Calculations on the first transition state in the aqueous cleavage of the Si-O bond of Si(OH)2F-OSiH3 (a cluster model of SiO2) by HF with acetic acid (3 further explicit waters, etchant at 1 mol/L, its parts already together, associative path; at this point: Si-F forms) with B3LYP-D4/C-PCM yield an internuclear distance of the scissile Si–O bond to the leaving group of 1.618 Å, an unsigned wavenumber of the imaginary mode of 135 cm⁻¹, a Si···F distance for the bond being formed of 2.378 Å and an angle of the bond being formed to the leaving-group bond of 80 °. With B3LYP-D4/C-PCM, we obtain for the second saddle point along the reaction path for Si–O bond rupture by NH3 in water-solvated Si(OSiH3)2F-OSiH3 (cluster model for SiO2) (3 further explicit waters, etchant at 1 mol/L, associative path; at this point: Si-O forms) an internuclear distance of the scissile Si–O bond to the leaving group of 1.698 Å, an unsigned wavenumber of the imaginary mode of 44 cm⁻¹, a Si···O distance for the bond being formed of 2.807 Å and an angle of the bond being formed to the leaving-group bond of 76 °. Calculations on the third intermediate in the aqueous cleavage of the Si-O bond of SiF3-OSi(OSiH3)3 (a cluster model of SiO2) by HF (3 further explicit waters, etchant at 1 mol/L, associative path; at this point: adduct) with B3LYP-D4/C-PCM yield an internuclear distance of the scissile Si–O bond to the leaving group of 1.905 Å. With B3LYP-D4/C-PCM, we obtain for the third transition state in the aqueous cleavage of the Si-O bond of SiF-O at a corner of the cage Si4O6, whose other corners bear H (a cluster model of SiO2) by H3PO4 (3 further explicit waters, etchant at 1 mol/L, associative path; at this point: H transfer) an internuclear distance of the scissile Si–O bond to the leaving group of 1.881 Å and an unsigned wavenumber of the imaginary mode of 362 cm⁻¹. With B3LYP-D4/C-PCM, we obtain for the third transition state in the aqueous cleavage of the Si-O bond of Si(OSiH3)2(OH)-OSiH3 (a cluster model of SiO2) by acetic acid (3 further explicit waters, etchant at 1 mol/L, associative path; at this point: Si-O breaks) an internuclear distance of the scissile Si–O bond to the leaving group of 2.347 Å and an unsigned wavenumber of the imaginary mode of 106 cm⁻¹. Calculations on the intermediate in the aqueous cleavage of the Si-O bond of SiH2(SiH3)-OH (a cluster model of silicon) by HF2⁻ (3 further explicit waters, etchant at 1 mol/L, associative path; at this point: adduct) with B3LYP-D4/C-PCM yield an internuclear distance of the scissile Si–O bond to the leaving group of 1.843 Å, a d(Si–F) of the new bond of 1.847 Å and an angle between the newly formed bond and the leaving-group bond of 178 °. With B3LYP-D4/C-PCM, we obtain for the first transition state in the aqueous cleavage of the Si-O bond of Si(CH2NH2)(OH)2-OSiH3 (a cluster model of a low-k film or a silane's monolayer) by HF (3 further explicit waters, etchant at 1 mol/L, associative path; at this point: Si-F forms) an internuclear distance of the scissile Si–O bond to the leaving group of 1.664 Å, an unsigned wavenumber of the imaginary mode of 150 cm⁻¹, a Si···F distance for the bond being formed of 2.282 Å and an angle of the bond being formed to the leaving-group bond of 178 °. Calculations on the third transition state in the aqueous cleavage of the Si-O bond of Si(OSiH3)3-OH (a cluster model of SiO2) by two HF (3 further explicit waters, etchant at 1 mol/L, its parts already together, associative path; at this point: Si-O breaks) with B3LYP-D4/C-PCM yield an internuclear distance of the scissile Si–O bond to the leaving group of 2.283 Å and an unsigned wavenumber of the imaginary mode of 114 cm⁻¹. Calculations on the first transition state in the aqueous cleavage of the Si-O bond of SiF3-OSi(NH2)3 (a cluster model of silicon oxynitride) by water (3 further explicit waters, in pure water, associative path; at this point: Si-O forms) with B3LYP-D4/C-PCM yield an internuclear distance of the scissile Si–O bond to the leaving group of 1.571 Å, an unsigned wavenumber of the imaginary mode of 59 cm⁻¹, a Si···O distance for the bond being formed of 2.808 Å and an angle of the bond being formed to the leaving-group bond of 79 °. With B3LYP-D4/C-PCM, we obtain for the second transition state in the aqueous cleavage of the Si-O bond of Si(CH2SiH3)(OH)2-OSiH3 (a cluster model of a low-k film or a silane's monolayer) by HF2⁻ (3 further explicit waters, etchant at 1 mol/L, associative path; at this point: 3 H transfers) an internuclear distance of the scissile Si–O bond to the leaving group of 1.678 Å and an unsigned wavenumber of the imaginary mode of 822 cm⁻¹. Calculations on the third transition state in the aqueous cleavage of the Si-O bond of Si(OH)3-OB(OH)3⁻ (a cluster model of borosilicate glass) by H3PO4 (3 further explicit waters, etchant at 1 mol/L, associative path; at this point: Si-O breaks and H transfer) with B3LYP-D4/C-PCM yield an internuclear distance of the scissile Si–O bond to the leaving group of 2.138 Å and an unsigned wavenumber of the imaginary mode of 83 cm⁻¹. Calculations on the second intermediate state on the reaction path for Si–O bond rupture by HF in water-solvated SiF3-OSi(OH)3 (cluster model for SiO2) (3 further explicit waters, etchant at 1 mol/L, associative path; at this point: adduct) with B3LYP-D4/C-PCM yield an internuclear distance of the scissile Si–O bond to the leaving group of 1.711 Å. Calculations on the second transition state in the aqueous cleavage of the Si-O bond of Si(OSi(OH)3)2F-OSi(OH)3 (a cluster model of SiO2) by OH⁻ (3 further explicit waters, etchant at 1 mol/L, associative path; at this point: Si-O breaks) with B3LYP-D4/C-PCM yield an internuclear distance of the scissile Si–O bond to the leaving group of 2.268 Å and an unsigned wavenumber of the imaginary mode of 170 cm⁻¹. With B3LYP-D4/C-PCM, we obtain for the fourth transition state in the aqueous cleavage of the Si-O bond of SiF3-OSi(OH)3 (a cluster model of SiO2) by HO2⁻ (keeping its O-O bond) (3 further explicit waters, etchant at 1 mol/L, associative path; at this point: 2 H transfers) an internuclear distance of the scissile Si–O bond to the leaving group of 1.794 Å and an unsigned wavenumber of the imaginary mode of 565 cm⁻¹. Calculations on the first transition state in the aqueous cleavage of the Si-O bond of Si(OSiH3)3-OH (a cluster model of SiO2) by HO2⁻ (keeping its O-O bond) (3 further explicit waters, etchant at 1 mol/L, associative path; at this point: Si-O forms) with B3LYP-D4/C-PCM yield an internuclear distance of the scissile Si–O bond to the leaving group of 1.642 Å, an unsigned wavenumber of the imaginary mode of 99 cm⁻¹, a Si···O distance for the bond being formed of 2.303 Å and an angle of the bond being formed to the leaving-group bond of 82 °. With B3LYP-D4/C-PCM, we obtain for the INT2 structure on the aqueous-phase pathway for Si–O scission of Si(OH)2F-OSiH3 (a molecular model of SiO2) by the H2PO4⁻ anion (3 further explicit waters, etchant at 1 mol/L, associative path; at this point: adduct) an internuclear distance of the scissile Si–O bond to the leaving group of 1.962 Å. With B3LYP-D4/C-PCM, we obtain for the first transition state in the aqueous cleavage of the Si-O bond of Si(OH)2F-OSi(OH)3 (a cluster model of SiO2) by H3PO4 (3 further explicit waters, etchant at 1 mol/L, associative path; at this point: Si-O forms) an internuclear distance of the scissile Si–O bond to the leaving group of 1.615 Å, an unsigned wavenumber of the imaginary mode of 162 cm⁻¹, a Si···O distance for the bond being formed of 2.293 Å and an angle of the bond being formed to the leaving-group bond of 82 °. Calculations on the third intermediate in the aqueous cleavage of the Si-O bond of SiF3-OSi(OH)3 (a cluster model of SiO2) by H3PO4 with H3O⁺ (3 further explicit waters, etchant at 1 mol/L, its parts already together, associative path; at this point: adduct) with B3LYP-D4/C-PCM yield an internuclear distance of the scissile Si–O bond to the leaving group of 1.936 Å. With B3LYP-D4/C-PCM, we obtain for the first transition state in the aqueous cleavage of the Si-O bond of Si(NH2)(OH)2-OSiH3 (a cluster model of silicon oxynitride) by water (helped by H3PO4) (3 further explicit waters, etchant at 1 mol/L, associative path; at this point: Si-O forms) an internuclear distance of the scissile Si–O bond to the leaving group of 1.624 Å, an unsigned wavenumber of the imaginary mode of 139 cm⁻¹, a Si···O distance for the bond being formed of 2.299 Å and an angle of the bond being formed to the leaving-group bond of 83 °. With B3LYP-D4/C-PCM, we obtain for the third transition state in the aqueous cleavage of the Si-O bond of Si(OH)3-OCH3 (a cluster model of deposited SiO2) by HF2⁻ (3 further explicit waters, etchant at 1 mol/L, associative path; at this point: Si-O breaks) an internuclear distance of the scissile Si–O bond to the leaving group of 2.198 Å and an unsigned wavenumber of the imaginary mode of 105 cm⁻¹. Calculations on the second transition state in the aqueous cleavage of the Si-O bond of Si(OH)2-O in the ring Si(OH)2O(SiH2O)4 (a cluster model of SiO2) by water (3 further explicit waters, in pure water, associative path; at this point: 2 H transfers) with B3LYP-D4/C-PCM yield an internuclear distance of the scissile Si–O bond to the leaving group of 1.786 Å and an unsigned wavenumber of the imaginary mode of 573 cm⁻¹. Calculations on the first transition state for Si-O bond cleavage by HF with H3O⁺ in the SiO2 cluster model Si(OH)2F-OSiH3 in water (3 further explicit waters, etchant at 1 mol/L, its parts already together, associative path; at this point: Si-F forms and H transfer) with B3LYP-D4/C-PCM yield an internuclear distance of the scissile Si–O bond to the leaving group of 1.617 Å, an unsigned wavenumber of the imaginary mode of 241 cm⁻¹, a Si···F distance for the bond being formed of 2.251 Å and an angle of the bond being formed to the leaving-group bond of 83 °. With B3LYP-D4/C-PCM, we obtain for the first intermediate in the aqueous cleavage of the Si-O bond of Si(OH)3-OGa(OH)2(H2O) (a cluster model of a silicate of Ga) by water (3 further explicit waters, in pure water, associative path; at this point: adduct) an internuclear distance of the scissile Si–O bond to the leaving group of 1.775 Å. Calculations on the second transition state for Si–O bond breaking in SiO2 wet etching by aqueous F⁻ (cluster model Si(OH)F2-OSiH3) (6 further explicit waters, etchant at 1 mol/L, associative path; at this point: Si-O forms) with B3LYP-D4/C-PCM yield an internuclear distance of the scissile Si–O bond to the leaving group of 1.666 Å, an unsigned wavenumber of the imaginary mode of 46 cm⁻¹, a Si···O distance for the bond being formed of 2.774 Å and an angle of the bond being formed to the leaving-group bond of 175 °.